Calculated properties

Within r2SCAN+rVV10, tetrakis(dimethylamido)hafnium adsorbed on a full inhibitor layer of aniline (bound by aniline → C6H6N* + ½ H2; 3.9 per nm²), less one molecule per cell, on bare cubic TaN(100), distorted (1.54 nm² cell) (remark: the ideal slab's distortion is peculiar to this cell) is found to have a shortest H–Ta distance between the molecule and the surface (H in the molecule, Ta in the surface) of 2.67 angstrom, a height of the precursor's Hf relative to the undisturbed layer's topmost non-H atom of 1.0 angstrom and a net Bader charge on the adsorbed molecule of -0.03 e.